Computed values

We ran r2SCAN+rVV10 on wurtzite Al0.67Sc0.33N alloyed with Ti at 8.33% of the metal sites and C at 8.33% of the non-metal sites (stress-free, one quasi-random Al28Sc16Ti4C4N44 cell, uniform polarization reversal through the layered hexagonal structure) (remark: not checked against measurements) and found that its switching barrier is 64.0 meV per formula unit, its energy of the reversed state relative to the start, with the dopants left in place is 24.9 meV per formula unit and its spontaneous polarization (half the charge switched along c) is 100.7 μC/cm².
When polar orthorhombic (Pca21) Hf0.5Zr0.5O2 with Al on 6.25% of the cation sites, Ti on 3.12% of the cation sites and compensating vacancies on 1.56% of the O sites (stress-free, one quasi-random Zr15Hf14Al2TiO63 cell, uniform polarization reversal through the tetragonal structure) is calculated with r2SCAN (remark: not checked against measurements; the tetragonal structure is distorted), the switching barrier is 53.1 meV per formula unit, the energy of the reversed state relative to the start, with the dopants left in place is 42.8 meV per formula unit and the spontaneous polarization (half the charge switched along c) is 39.5 μC/cm².
We ran r2SCAN+rVV10 on polar orthorhombic (Pca21) HfO2 with La on 6.25% of the cation sites and compensating vacancies on 1.56% of the O sites ((111) film at -2% biaxial strain, one quasi-random Hf30La2O63 cell, uniform polarization reversal with oxygen crossing the cation planes, through Pbcm) (remark: not checked against measurements) and found that its switching barrier is 141.1 meV per formula unit, its energy of the reversed state relative to the start, with the dopants left in place is 11.3 meV per formula unit, its spontaneous polarization (half the charge switched along c) is 64.3 μC/cm² and its spontaneous polarization (normal to the film) is 38.3 μC/cm².
When polar orthorhombic (Pca21) HfO2 with Y on 6.25% of the cation sites and compensating vacancies on 1.56% of the O sites ((111) film at -3% biaxial strain, one quasi-random Hf30Y2O63 cell, lowest unconstrained path found for polarization reversal in 32 formula units) is calculated with PBEsol (remark: not checked against measurements; the path passes a structure below both polar states; the saddle is unconfirmed), the switching barrier is 22.8 meV per formula unit.
When wurtzite GaN with Ca on 8.33% of the cation sites and Hf on 8.33% of the cation sites ((0001) film at +2% biaxial strain, one quasi-random Ga40Ca4Hf4N48 cell, uniform polarization reversal through the layered hexagonal structure) is calculated with HSE06 on r2SCAN+rVV10 geometries (remark: not checked against measurements), the switching barrier is 357.8 meV per formula unit.
When Mg-Ge co-doped wurtzite GaN with 16.7% Mg and 16.7% Ge on the cation sites (stress-free, one quasi-random Ga32Mg8Ge8N48 cell, uniform polarization reversal through the layered hexagonal structure) is calculated with r2SCAN+rVV10 (remark: not checked against measurements), the switching barrier is 407.6 meV per formula unit, the energy of the reversed state relative to the start, with the dopants left in place is 1.7 meV per formula unit and the spontaneous polarization (half the charge switched along c) is 132.1 μC/cm².
When polar orthorhombic (Pca21) Hf0.5Zr0.5O2 with Y on 12.5% of the cation sites and compensating vacancies on 3.12% of the O sites ((111) film at +2% biaxial strain, one quasi-random Hf14Zr14Y4O62 cell, uniform polarization reversal with oxygen crossing the cation planes, through Pbcm) is calculated with r2SCAN (remark: not checked against measurements; the polar phase is strongly distorted), the switching barrier is 193.0 meV per formula unit, the energy of the reversed state relative to the start, with the dopants left in place is 18.3 meV per formula unit and the spontaneous polarization (half the charge switched along c) is 74.8 μC/cm².
We ran r2SCAN on wurtzite Al0.75Sc0.25N with zirconium substituted on 6.25% of cation sites and a compensating cation-vacancy concentration of 2.08% of cation sites ((0001) film at -2% biaxial strain, one quasi-random Al32Sc12Zr3N48 cell, lowest unconstrained path found for polarization reversal in 48 formula units) (remark: not checked against measurements) and found that its switching barrier is 67.6 meV per formula unit.
When Y/Mo co-substituted Pca2₁ HfO2 (Y on 6.25% of cation sites, Mo on 3.12% of cation sites) (stress-free, one quasi-random Hf29Y2MoO64 cell, uniform polarization reversal with oxygen crossing the cation planes, through Pbcm) is calculated with HSE06 on r2SCAN+rVV10 geometries (remark: not checked against measurements), the switching barrier is 189.6 meV per formula unit.
When wurtzite AlN with Li on 16.7% of the cation sites and P on 16.7% of the cation sites (stress-free, one quasi-random Al32Li8P8N48 cell, uniform polarization reversal through the layered hexagonal structure) is calculated with PBEsol (remark: not checked against measurements), the switching barrier is 170.4 meV per formula unit, the energy of the reversed state relative to the start, with the dopants left in place is 4.3 meV per formula unit and the spontaneous polarization (half the charge switched along c) is 136.3 μC/cm².
We ran PBEsol on polar orthorhombic (Pca21) Hf0.5Zr0.5O2 with Sc on 12.5% of the cation sites and compensating vacancies on 3.12% of the O sites ((111) film at +2% biaxial strain, one quasi-random Hf14Zr14Sc4O62 cell, uniform polarization reversal through the tetragonal structure) (remark: not checked against measurements; the polar phase is strongly distorted) and found that its switching barrier is 11.7 meV per formula unit, its energy of the reversed state relative to the start, with the dopants left in place is 3.8 meV per formula unit and its spontaneous polarization (half the charge switched along c) is 35.3 μC/cm².
When In-Y co-doped wurtzite AlN with 16.7% In and 16.7% Y on the cation sites (stress-free, one quasi-random Al32In8Y8N48 cell, uniform polarization reversal through the layered hexagonal structure) is calculated with r2SCAN (remark: not checked against measurements), the switching barrier is 267.7 meV per formula unit, the energy of the reversed state relative to the start, with the dopants left in place is 0.0 meV per formula unit and the spontaneous polarization (half the charge switched along c) is 116.7 μC/cm².